With DFT (LDA), we obtain for ordered Cd0.25Hg0.75Te in Cm a theoretical electronic band gap of 0.00 eV. Calculations on a sheet of CaCl2 (-3% uniaxial strain in its plane, at right angles to a shortest lattice vector) with HSE06@PBE yield a VBM depth below vacuum of 9.23 eV. Calculations on MgZnGeO4 in Imma with MACE-MPA-0 (machine-learned potential) yield a G_Hill of 63.53 GPa and a VRH Young's modulus of 166.2 GPa. With MS2, we obtain for IrRh2Sn in I4/mmm (+2.4% uniaxial strain along [001]) a density of states N(E) averaged over approximately EF ± 0.2 eV of 1.099 states/eV per atom and a mean Fermi velocity ⟨vF⟩ of 2.405 10⁵ m/s. Calculations on Mg2GeZnO4 in Amm2 with DFT (LDA) yield a hole effective mass mh* harmonically averaged over directions of 2.176 m_0. With rSCAN, we obtain for a 2D sheet of ZrSn3S8 (+2.4% biaxial strain in its plane) a hole effective mass mh* harmonically averaged over directions of 0.425 m_0. With DFT-PBEsol, we obtain for Sr2SnTiO6 in Fm-3m (+1.2% uniaxial strain along [110]) a volume per atom of 12.7 Å³ per atom. With DFT-PBEsol, we obtain for SrNiPt in Imma a volumetric mass density of 10.60 g/cm3, an average nearest-neighbor distance of 2.786 angstrom, a lattice constant a of 5.269 angstrom, a cell parameter along the b axis of 5.469 angstrom, a c lattice constant of 7.427 angstrom and a ⟨dNN⟩ (Ni site, 6-fold coordination) of 2.648 angstrom.